crystal  space group  method  remark  energy of formation [eV per atom]  expt.
K4CuCrS4  I222  PET-OMat-S (machine-learned potential)  -  -0.9  -
Bi2InGaO6  P-6m2  rSCAN  -  -1.6  -
Cd3MgCo2O6  P31m  r2SCAN  not the ground state  -1.4  -
CaCo2Ag3  P6/mmm  PBE  -  0.2  -
HfZrSn2S4Se4  P3m1  LDA  doubtful: it includes the strain energy of another functional's geometry  -1.0  -
TiWO5  Amm2  vdW-DF  doubtful: it includes the strain energy of another functional's geometry  -2.6  -
MnNi4In  P63mc  PBE  -  -0.1  -
CoNiCu  I4mm  LAK  doubtful: it includes the strain energy of another functional's geometry  0.1  -
HZO  P21/c  WC  doubtful: it includes the strain energy of another functional's geometry  -3.6  -
GeSi9  Imm2  PBEsol  -  0.0  -
InBP2  R3m  PBEsol  doubtful: it includes the strain energy of another functional's geometry  0.1  -
Ta3Ti5Si8  Pmm2  PBE  -  -0.4  -
C9Si7  Pm  WC  doubtful: it includes the strain energy of another functional's geometry  0.4  -
calcium sulfate  F-43m  MACE-MPA-0+D3(BJ) (machine-learned potential)  -  -2.3  CaSO4 (anhydrite, Cmcm): formation enthalpy = -342.76 kcal/mol (298 K, insoluble form)
ScGaAl2O6  Cm  r2SCAN+rVV10  doubtful: it includes the strain energy of another functional's geometry  -3.2  -
InGaScAs3  I4mm  r2SCAN  doubtful: it includes the strain energy of another functional's geometry  -0.5  -